| Crystal | Space group | Case | Functional | Remark | Energy of formation [eV per atom] | lab value |
|---|---|---|---|---|---|---|
| GaScN2 | P4/mmm | - | PW91 | doubtful: it includes the strain energy of another functional's geometry | -0.9 | - |
| YScInN3 | P-3m1 | P-3m1 chemical order, 0% hetero-pairs | PET-OMat-S (machine-learned potential) | - | -1.1 | - |
| Fe2Ni3 | I4/mmm | - | MACE-MPA-0 (machine-learned potential) | - | -0.1 | - |
| WTi2VSi4 | Pmm2 | - | PBE | - | -0.4 | - |
| hafnium(III) chloride | P-31m | - | PET-OMAD-S (machine-learned potential) | doubtful: it includes the strain energy of another functional's geometry | -1.7 | HfCl3 (phase not stated): formation enthalpy -778 kJ/mol |
| Zr8C3N5 | C2/m | C2/m chemical order, 29% hetero-pairs | WC | doubtful: it includes the strain energy of another functional's geometry | -1.8 | - |
| In4TeSeS2 | P3m1 | - | LDA | doubtful: it includes the strain energy of another functional's geometry | -0.5 | - |
| Sn2GeSi | P3m1 | - | RPBE | - | 0.1 | - |
| TiMoCN | P3m1 | - | PBEsol | doubtful: it includes the strain energy of another functional's geometry | -0.7 | - |
| hexagonal indium mononitride | - | - | SCAN | - | -0.1 | formation enthalpy -4.8 kcal/mol (298 K) |
| Sc2InBi3 | P-6m2 | - | PBE | - | -0.3 | - |
| Sc3BAl2N6 | Amm2 | - | r2SCAN | - | -1.3 | - |